[r²SCAN+U] Na2ScMoO4 in #10: conduction-band effective mass = 3.50 m₀